## CaMgMnO4 (space group Fmm2, orthorhombic)
mBJ results
largest local spin magnetic moment μ_spin: 2.571 μB

## MnVO3 (space group R-3, rhombohedral)
r2SCAN meta-GGA results
largest local spin magnetic moment μ_spin: 4.321 μB